DFT results

- Os3O6Br5Cl [Fmm2], ε = +2% along [100], all other strain components zero: r2SCAN+D3(BJ) density of states within about 0.4 eV of the Fermi energy 0.680 states/eV per atom, strain energy Es 5.601 meV/atom, applied uniaxial stress (σ > 0 for tension) 4.436 GPa
- geversite (PtSb2): DFT-r2SCAN density of states within about 0.4 eV of the Fermi energy 0.140 states/eV per atom
- Sc2Ir4SnGe [P4/nmm]: DFT-PBEsol (remark: doubtful) density of states within about 0.4 eV of the Fermi energy 0.197 states/eV per atom
- VHf2TiO8 [C222]: DFT-PBEsol density of states within about 0.4 eV of the Fermi energy 0.289 states/eV per atom, spin polarization near the Fermi level 90.43 %, maximum local spin moment 0.808 Bohr magnetons
- Al10WTi [P312]: DFT-HSE06 density of states within about 0.4 eV of the Fermi energy 0.265 states/eV per atom, spin polarization near the Fermi level -39.42 %, modulus of rigidity (Hill average) 76.02 GPa, VRH Young's modulus 187.2 GPa, C11 204.6 GPa, C12 79.18 GPa
- Au3Cu5Co2Fe2 [Cm], at the lattice parameters of Fe2Co2Ni5Au3: DFT-r2SCAN density of states within about 0.4 eV of the Fermi energy 0.525 states/eV per atom, spin polarization near the Fermi level -49.86 %, maximum local spin moment 3.116 Bohr magnetons
- LiFeO2 [I41/amd], spins up-down-up-down: DFT (LDA) density of states within about 0.4 eV of the Fermi energy 0.841 states/eV per atom
- AlGa2N2Sb [P63mc], pressure: 1 GPa: rev-vdW-DF2 (remark: doubtful) density of states within about 0.4 eV of the Fermi energy 0.202 states/eV per atom
- Sn4S2OSe3Te2 [Pm], +1.6% biaxial strain in the (001) plane: rev-vdW-DF2 density of states within about 0.4 eV of the Fermi energy 0.296 states/eV per atom, strain energy Es 4.147 meV/atom, average of the two in-plane principal stresses (tension taken as positive) 1.576 GPa
- Ta13Cu3 [Amm2], at the lattice parameters of Cu3Mo13: r2SCAN+SOC density of states within about 0.4 eV of the Fermi energy 0.763 states/eV per atom
- hcp Fe, 120° spin-spiral state: WC density of states within about 0.4 eV of the Fermi energy 1.243 states/eV per atom, maximum local spin moment 0.080 Bohr magnetons; vs experiment: Fe (γ, Fm-3m): ordered moment 0.7 μB (for Fe, neutron diffraction)
- ZnRu3Ta8 [P4/mmm]: DFT-PBEsol density of states within about 0.4 eV of the Fermi energy 0.733 states/eV per atom
- WMoNb2S8 [Pmm2]: r2SCAN+rVV10 density of states within about 0.4 eV of the Fermi energy 0.460 states/eV per atom
- Ta5S8 [C2/m], biaxially strained by +0.8% in the (100) plane: DFT (LDA) density of states within about 0.4 eV of the Fermi energy 0.378 states/eV per atom
- Al6Ag5 [Immm], at the lattice parameters of Ir5Al6: DFT (LDA) density of states within about 0.4 eV of the Fermi energy 0.250 states/eV per atom
- Hf6ZrTiN2 [P4/mmm], P4/mmm order with 33% unlike pairs: DFT-HSE06 density of states within about 0.4 eV of the Fermi energy 0.702 states/eV per atom
- ZnCuRhY3Mg3 [P-62c]: DFT-PBEsol density of states within about 0.4 eV of the Fermi energy 0.719 states/eV per atom
- PtFeSe4 [P21/c]: TASK (remark: doubtful) density of states within about 0.4 eV of the Fermi energy 0.653 states/eV per atom
- Ta2RuCu [P4/mmm]: DFT-PBEsol density of states within about 0.4 eV of the Fermi energy 0.862 states/eV per atom
- Au2RuFeO8 [I-4]: DFT-PBEsol density of states within about 0.4 eV of the Fermi energy 0.388 states/eV per atom, spin polarization near the Fermi level 21.77 %, maximum local spin moment 0.846 Bohr magnetons
- TiSn3Te8 [C2/m]: r2SCAN+rVV10 density of states within about 0.4 eV of the Fermi energy 0.490 states/eV per atom
- ordered Ta0.5Nb0.5O2 [Pmn21], pressure: 10 GPa: LAK density of states within about 0.4 eV of the Fermi energy 0.384 states/eV per atom
- GaBaP2O8 [C2/m]: DFT (LDA) density of states within about 0.4 eV of the Fermi energy 0.680 states/eV per atom
- Re2Mo2S5TeSe2 [Pm]: rVV10 density of states within about 0.4 eV of the Fermi energy 0.471 states/eV per atom